HISS gives Sn_In with added H near the a-HfO$_2$/a-In$_2$O$_3$ interface (0.3 Å into the a-In$_2$O$_3$ from interface 1) (remark: one site in one model; one charge is only metastable; its depth differs with its charge; the same calculation in HSE06 missed its lab check) a transition level above valence band of amorphous In2O3 (+2/+1) of 4.59 eV.